Simulation summary

Nb5V (C2/m) | GGA-PBEsol | electronic density of states near the Fermi level (within about 0.4 eV) 1.436 states/eV per atom
Ti2VSi2Ge (Cmmm), (010) surface, 12.8 Å film | PET-MAD-S 1.6 (machine-learned potential) | surface energy γ 1.10 J/m²
Bi2STeI2 (Pm) | rVV10 | incompressibility 20 GPa
barium gadolinium oxide Ba3Gd4O9 (R3), neutral gadolinium-site vacancy (site 1 of 4), 32-atom host supercell, chemical potentials taken from the elemental phases | GGA-PBEsol | defect formation enthalpy ΔH_f 11.03 eV
intermetallic Sc2PdAu (P4/mmm) | MACE-MPA-0 (machine-learned potential) | volume per atom 19.0 Å³ per atom
niobium tungsten sulfide Nb3WS8 (Cm), tantalum-for-niobium substitution (site 2 of 3), sublattice concentration 1/9 | MS-PBEl | electronic density of states near the Fermi level (within about 0.4 eV) 0.538 states/eV per atom
intermetallic Mg3Ru2PtSn3 (P-62m) | GGA-PBEsol | volume per atom 17.5 Å³ per atom
intermetallic Sr2RuGa (R3m) | OFR2 | electronic density of states near the Fermi level (within about 0.4 eV) 0.692 states/eV per atom
chalcopyrite MgSiAs2 (I-42d), cobalt-for-silicon substitution, sublattice concentration 1/10 | MACE-MPA-0 (machine-learned potential) | substitution energy 1.32 eV
Pu4S3OF4 (I-42m) | BEEF-vdW (remark: doubtful: it includes the strain energy of another functional's geometry) | heat of formation -2.75 eV per atom
delta-WN (P-6m2), lanthanum-for-tungsten substitution, x_La = 25% | HSE | electronic density of states near the Fermi level (within about 0.4 eV) 0.239 states/eV per atom
scandium gallium aluminum nitride Sc3GaAlN5 (Imm2), (0 1 0) surface, 8.8 Å thick | HSE | surface energy γ 1.08 J/m²
HfTi6Sn4 (R-3m), (10-11) surface, 4.8 Å film | HISS (remark: doubtful: it includes the strain energy of another functional's geometry) | surface energy γ 1.61 J/m²
CaLa2O4 (Fd-3m), N substituting for O, 1 in 32 | r²SCAN | a 10.15 Å | average distance from the dopant site to its 4 nearest neighbors 2.484 Å | relative change in mean atomic volume 0.279 %
La5Ga2 (C2/c), (001) surface, 8.7 Å film | GGA-PBEsol (remark: doubtful: the cells may differ in a second way, such as a distortion that only some of them made, so their differences needn't come from the stated change) | electronic density of states near the Fermi level (within about 0.2 eV) 1.272 states/eV per atom
CuBi (Pmma), sheet, 2 layers | r²SCAN+D3(BJ) | cleaving energy 0.56 J/m²
(11-20) intermetallic BaAg2 surface (P6/mmm), 7.2 Å thick | HSE | electronic density of states near the Fermi level (within about 0.2 eV) 0.326 states/eV per atom
MnNi5, (10-10) film, about 7 Å thick ({11-20} on the underlying hexagonal axes), with Pt for the outermost Ni | r²SCAN | magnetic moment per atom 1.12 μB/atom
beryllium mercury telluride BeHg3Te4 (I-42m) | HSE | computed electronic band gap 0.82 eV
(0 1 0) In2PAs surface (Cm), 4.2 Å thick | LDA | computed direct gap E_g,dir 1.917 eV
titanium ruthenium silicide TiRu5Si4 (P4/mmm) | GGA-PBEsol | electronic density of states near the Fermi level (within about 0.4 eV) 0.255 states/eV per atom
(1 1 0) SrGeF6 surface (Fm-3m), 11.9 Å thick | HSE | electron affinity (EA) 2.69 eV
CsNiF3 (R3m), neutral Ni vacancy (site 2 of 2), 30-atom cell, from the pure elements | r²SCAN+rVV10 (remark: doubtful: it includes the strain energy of another functional's geometry) | defect formation enthalpy ΔH_f 4.45 eV
intermetallic Zr4Zn3Al (P4/mmm), neutral aluminum antisite on the zinc site (site 1 of 2), 32-atom host supercell, chemical potentials taken from the elemental phases | r²SCAN+SOC (remark: doubtful: it includes the strain energy of another functional's geometry) | defect formation enthalpy ΔH_f -0.33 eV
Au2AgCuIn (R3m), (11-20) surface, 8.9 Å film | HSE (remark: doubtful) | electronic density of states near the Fermi level (within about 0.2 eV) 0.272 states/eV per atom
(10-11) intermetallic Ti2Ta surface (P6/mmm), 4.5 Å thick | HSE (remark: doubtful: the cells may differ in a second way, such as a distortion that only some of them made, so their differences needn't come from the stated change) | electronic density of states near the Fermi level (within about 0.2 eV) 1.166 states/eV per atom
(1 1 0) intermetallic Rh4PtAl5 surface (P4/mmm), 6.2 Å thick | HISS | computed electronic band gap 0.00 eV
ZrCuSn (P63mc), (11-20) surface, 8.8 Å film | HISS (remark: doubtful: it includes the strain energy of another functional's geometry) | surface energy γ 1.59 J/m²
(1 0 1) intermetallic IrPtSn4 surface (P4/mmm), 7.4 Å thick | SCAN+rVV10 | vacuum work function 4.31 eV
iron silicide Fe5Si (Cmmm), (0 1 0) surface, 5.9 Å thick | r²SCAN (remark: doubtful) | surface energy γ 2.76 J/m²
chromium silver sulfide CrAg3S4 (Fmm2) | GGA-PBEsol | electronic density of states near the Fermi level (within about 0.4 eV) 0.344 states/eV per atom | spin polarization near the Fermi level 67.75 % | largest on-site spin moment 1.155 μ_B
WCr3 (Fm-3m) | BEEF-vdW (remark: doubtful) | electronic density of states near the Fermi level (within about 0.4 eV) 0.813 states/eV per atom